MS0 predicts that Ca_Li in LiIrF6 (R-3, rhombohedral) (on 1 of 4 sublattice sites) has a spin polarisation near the Fermi level of -94.79 %, a net spin moment of the cell of 7 μB and a largest spin moment on one atom of 1.243 μB.
r²SCAN predicts that neutral V_Ce in CeNiGa6 (P4/mmm, tetragonal) (32-atom host supercell) (remark: doubtful) has a spin polarisation near the Fermi level of 53.75 % and a net spin moment of the cell of 1.863 μB.